monocation [Cu(C$_{3}$H$_{6}$NO$_{2}$)(H$_{2}$O)$_{4}$]⁺ in water solution, octahedral, doublet, ligand bound by 1 amine N and 1 carboxyl O; ligand, in any protonation state: β-alaninate by B3LYP-D4/C-PCM with 12 explicit outer waters -> mean copper–carboxyl oxygen bond length 1.991 angstrom, average Cu–N(amino) bond distance 2.000 angstrom, average Cu–O distance to the coordinated water molecules 2.284 angstrom, number of H-bonds donated to outer-shell waters 9, number of hydrogen bonds accepted from outer-sphere water molecules 6
monocation [Cu(C$_{7}$H$_{5}$O$_{2}$)(H$_{2}$O)$_{5}$]⁺ in water solution, octahedral, doublet, ligand bound by 1 carboxyl O; ligand, in any protonation state: benzoate by B3LYP-D4/C-PCM with 12 explicit outer waters -> mean copper–carboxyl oxygen bond length 2.001 angstrom, average Cu–O distance to the coordinated water molecules 2.184 angstrom, number of H-bonds donated to outer-shell waters 9, number of hydrogen bonds accepted from outer-sphere water molecules 5